Calculated properties

| compound | space group | theory | result |
|---|---|---|---|
| Au1 Rh2 Sc6 | Immm | r²SCAN | formation energy -0.68 eV/atom |
| Cs1 I6 Mg1 Sc1 | P312 | r²SCAN+rVV10 | m_e* 8.10 m_e |
| Al3 C3 Sc4 W2 | C2/c | r²SCAN | nearest-neighbour bond length d(W–C) 2.08 Å; nearest-neighbour bond length d(Sc–C) 2.27 Å; minimum Al–Al interatomic distance 2.68 Å |
| Cu4 Ga4 Sr1 | I4/m | r²SCAN | average Sr Bader charge 1.44 e; average Cu Bader charge -0.39 e; average Ga Bader charge 0.02 e |
| In8 La2 Pt1 | P4/mmm | r²SCAN | bulk resistivity times mean free path along the axis where the product is largest 33.9 ×10⁻¹⁶ Ω m² |
| Pt3 Pu1 | Pm-3m | r²SCAN | L* 81; color coordinate a* -3; CIELAB b* -1; CIELAB chroma C* 3 |
| Ag2 Sr1 Zn2 | I4/mmm | r²SCAN | optical dielectric constant (real part, 633 nm) -16; optical dielectric constant (imaginary part, 633 nm) 11 |
| garnet-type Ca3In2Si3O12 | - | r²SCAN | average Bader volume of Ca 11.4 Å^3; average Bader volume of In 11.1 Å^3; average Bader volume of Si 2.9 Å^3; average Bader volume of O 14.1 Å^3 |
| FeMo2Se4 | P-1 | HSE | theoretical band gap E_g 0.98 eV |
| Rh1 Ru1 Sc1 Ta1 | F-43m | r²SCAN | reflectivity at 450 nm 44 %; reflectivity at 550 nm 43 %; reflectivity at 633 nm 48 %; reflectivity at 650 nm 49 % |
| F8 Sr1 Y2 | C2 | r²SCAN | average Bader volume of Sr 16.2 Å^3; average Bader volume of Y 11.8 Å^3; average Bader volume of F 12.8 Å^3 |
| MnFe5 | Amm2 | r²SCAN | bare plasma frequency ω_pl 6.22 eV; root mean square (RMS) electron velocity on the Fermi surface 5.08 ×10⁵ m/s; interconnect figure of merit ρλ 8.61 ×10⁻¹⁶ Ω m²; lowest Drude plasma frequency 5.91 eV; plasma frequency along the direction where it is highest 6.59 eV; ρλ product along the best axis 7.89 ×10⁻¹⁶ Ω m² |
| ZnHPO4·H2O | P-1 | r²SCAN+rVV10 shifted to the HSE06 gap | n_∞ 1.60; high-frequency relative permittivity 2.55; real part of the complex refractive index at 589 nm 1.61; Δn(λ → ∞) 0.012; birefringence (λ = 589 nm) 0.012; Abbe coefficient 81 |
| Pd5 Rh1 | Cmmm | r²SCAN | interband contribution to ε_2 at 3 eV 10; interband contribution to ε_2 at 5 eV 4.9 |
| Ag1 Au12 Pd5 | C2/m | r²SCAN | electronic DOS at the Fermi energy 0.30 per eV per atom |
| Sc1 Sn2 Y1 Zn2 | P63/mmc | r²SCAN | n(Y 4d) per atom summed over filled states 2.1; occupied Y 4d band center relative to the Fermi level -2.47 eV; n(Sc 3d) per atom summed over filled states 2.1; occupied Sc 3d band center relative to the Fermi level -2.07 eV; n(Zn 3d) per atom summed over filled states 9.9; occupied Zn 3d band center relative to the Fermi level -8.00 eV |
| Au1 Ga3 Mg2 | Pmm2 | r²SCAN | formation energy -0.25 eV/atom |
| Li4 O6 Rh1 Zr1 | C2 | r²SCAN | electron mass 8° off the [101] direction 7.5 m_e; b-axis electron effective mass 10 m_e; electron mass 8° off the [10−1] direction 15 m_e |
| Al1 Ga1 Sr1 Zn2 | I4mm | r²SCAN | n(Zn 3d) per atom summed over filled states 10; occupied Zn 3d band center relative to the Fermi level -7.41 eV; n(Ga 4s) per atom summed over filled states 1.5; occupied Ga 4s band center relative to the Fermi level -6.37 eV; n(Ga 4p) per atom summed over filled states 3.2; occupied Ga 4p band center relative to the Fermi level -2.28 eV |
| H1 O7 Rb1 Se2 Zn2 | P-1 | r²SCAN | energy above the convex hull 0.0 meV/atom; atomisation energy per atom 3.71 eV/atom; crystallographic density D_x 4.10 g/cc |
| CuMnV4O12 | C2 | r²SCAN+U | average Cu Bader charge 1.34 e; average Mn Bader charge 1.68 e; average V Bader charge 2.31 e; average O Bader charge -1.02 e |
| Ba3 Ge1 P4 | Pnma | r²SCAN+rVV10 | n(Ba 5p) per atom summed over filled states 6.0; occupied Ba 5p band centre relative to the VBM -12.94 eV; n(Ge 4s) per atom summed over filled states 1.3; occupied Ge 4s band centre relative to the VBM -9.14 eV; n(Ge 4p) per atom summed over filled states 2.5; n(P 3p) per atom summed over filled states 4.3 |
| V5Mn4Ru | P4/mmm | r²SCAN | bulk resistivity times mean free path along the axis where the product is largest 17.1 ×10⁻¹⁶ Ω m²; spin polarization P of the electric current 49 % |
| Al1 B4 Cr2 V1 | Pmmm | r²SCAN | theoretical band gap E_g 0.00 eV |